r2SCAN+rVV10 with HSE06 band edges predicts that the TiSi<sub>2</sub>(021) [Cmcm]/cubic CdF<sub>2</sub>(110) interface (remark: this method failed a lab check: a barrier's change between two metals on one substrate) has an n-type barrier height of 0.473 eV and a p-type barrier height of 4.75 eV. r2SCAN+rVV10 predicts that P42/mnm IrO2(101) on Cmcm TiSi2(001) has a work of separation per unit area of 3.89 J/m^2, a minimum interfacial distance of 1.69 Å and a work function difference (film minus the substrate) of 0.890 eV. r2SCAN+rVV10 with HSE06 band edges predicts that the hexagonal Pt<sub>2</sub>B(0001)/rhombohedral LiTaO<sub>3</sub>(11-20) interface (remark: this method failed a lab check: a barrier's change between two metals on one substrate) has an n-type barrier height of 1.58 eV and a p-type barrier height of 3.67 eV. r2SCAN+rVV10 with HSE06 band edges predicts that a film of B1 NaI(100) on trigonal Nd<sub>2</sub>O<sub>2</sub>Se(01-11) (remark: 4f levels left out) has a valence band offset ΔE<sub>v</sub> (positive if lower in the substrate) of -0.800 eV and a conduction band offset ΔE<sub>c</sub> (positive if lower in the substrate) of 0.685 eV. r2SCAN+rVV10 gives tetragonal ZnP<sub>2</sub>(001) covered by orthorhombic P<sub>2</sub>O<sub>5</sub>(100) a work of separation per unit area of 0.161 J/m^2, a minimum interfacial distance of 2.23 Å and a dipole-induced potential shift at the interface of -0.265 eV. r2SCAN+rVV10 gives ferroelectric orthorhombic HfO<sub>2</sub>(100) covered by orthorhombic NiSi(001) a minimum interfacial distance of 1.72 Å and a dipole-induced potential shift at the interface of 0.303 eV. r2SCAN+rVV10 gives rhombohedral LaAlO3 [R-3c] (partner: Ni(111)) a work of adhesion to Ni(111) (r2SCAN+rVV10) of 1.41 J/m^2. r2SCAN+rVV10 with HSE06 band edges gives a film of rhombohedral Al<sub>2</sub>O<sub>3</sub>(01-12) on tetragonal CuGaSe<sub>2</sub>(101) a valence band offset ΔE<sub>v</sub> (positive if lower in the substrate) of -3.10 eV and a conduction band offset ΔE<sub>c</sub> (positive if lower in the substrate) of 3.74 eV. r2SCAN+rVV10 predicts that P42/mnm IrO2(110) on P63/mmc Be(10-11), fit 4 has a work of separation per unit area of 3.86 J/m^2, a minimum interfacial distance of 1.54 Å and a work function difference (film minus the substrate) of 0.894 eV. r2SCAN+rVV10 predicts that monoclinic As<sub>2</sub>Se<sub>3</sub>(010) covered by cubic GaSb(110) has a work of separation per unit area of 0.362 J/m^2, a minimum interfacial distance of 2.66 Å and a dipole-induced potential shift at the interface of 0.0478 eV. r2SCAN+rVV10 gives cubic BaS(100) covered by tetragonal BaTiO<sub>3</sub>(100) a work of separation per unit area of 0.764 J/m^2, a minimum interfacial distance of 2.36 Å and a dipole-induced potential shift at the interface of 1.09 eV. r2SCAN meta-GGA gives RaLaFe2O5 [Pmma] a net spin moment of 0.0 Bohr magnetons per atom. HSE06 with r2SCAN's spin-orbit shift predicts that ZrS3 on CdI2 has a calculated energy gap of the bottom layer of 3.12 eV and a calculated energy gap of the top layer of 2.01 eV. r2SCAN+rVV10 with HSE06 band edges predicts that a film of cubic ZnS(110) on tetragonal InGaP<sub>2</sub>(001) [zincblende (100)] has a valence band offset ΔE<sub>v</sub> (positive if lower in the substrate) of -0.867 eV and a conduction band offset ΔE<sub>c</sub> (positive if lower in the substrate) of 0.757 eV. r2SCAN+rVV10 gives P63/mmc BN(0001) on R-3m Sr2NBr(10-14) a work of separation per unit area of 0.326 J/m^2, a minimum interfacial distance of 3.17 Å and a dipole-induced potential shift at the interface of -0.377 eV. r2SCAN+rVV10 with HSE06 band edges predicts that the monoclinic NbAs<sub>2</sub>(001)/orthorhombic AlGaN<sub>2</sub>(110) [wurtzite (10-10)] interface, coincidence cell 3 (remark: this method failed a lab check: a barrier's change between two metals on one substrate) has an n-type barrier height of 1.76 eV and a p-type barrier height of 2.63 eV. r2SCAN+rVV10 gives TiAl(101) deposited on rhombohedral perovskite-type LaAlO<sub>3</sub>(10−10) a separation between the metal and substrate slabs of 1.34 Å. HSE06 with spin–orbit coupling predicts that GaSb<sub>0.5</sub>As<sub>0.5</sub>/AlAs on a (001) In<sub>0.375</sub>Al<sub>0.625</sub>As substrate has a conduction band offset ΔE<sub>c</sub> (positive if lower in the first layer) of 0.0229 eV, a valence band offset ΔE<sub>v</sub> (positive if lower in the second layer) of 0.928 eV, a calculated energy gap of the first layer of 0.788 eV and a calculated energy gap of the second layer of 1.74 eV. r2SCAN meta-GGA gives Al2TeO6 [P42/mnm] (partner: Ag(001)) a work of adhesion at the interface with Ag(001) calculated with the r2SCAN functional of 1.34 J/m^2, a wetting ratio W<sub>ad</sub>/2γ with Ag(001) (r²SCAN) of 0.67 and an interface energy γ<sub>int</sub> with the (001) face of silver from r²SCAN of 1.38 J/m^2. r2SCAN+rVV10 predicts that cubic SrO(100) covered by hexagonal BaAg<sub>5</sub>(11-21) has a minimum interfacial distance of 2.45 Å and a dipole-induced potential shift at the interface of 1.29 eV. r2SCAN+rVV10 with HSE06 band edges gives the face-centered cubic Ag(111)/trigonal Sm<sub>2</sub>O<sub>2</sub>S(01-11) interface, coincidence cell 2 (remark: this method failed a lab check: a barrier's change between two metals on one substrate; 4f levels left out) an n-type barrier height of 1.51 eV and a p-type barrier height of 2.43 eV. r2SCAN+rVV10 with HSE06 band edges gives a film of cubic NaBr(100) on rhombohedral RbYS<sub>2</sub>(0001) a valence band offset ΔE<sub>v</sub> (positive if lower in the substrate) of -4.26 eV and a conduction band offset ΔE<sub>c</sub> (positive if lower in the substrate) of -2.14 eV. r2SCAN+rVV10 with HSE06 band edges gives a film of scheelite-type SrZnF<sub>4</sub>(112) on rhombohedral YOF(01-12) a valence band offset ΔE<sub>v</sub> (positive if lower in the substrate) of -2.25 eV and a conduction band offset ΔE<sub>c</sub> (positive if lower in the substrate) of -1.25 eV. r2SCAN meta-GGA predicts that rhombohedral Ca<sub>2</sub>HfGeO<sub>6</sub> [R3] has a V/N of 12 A^3/atom.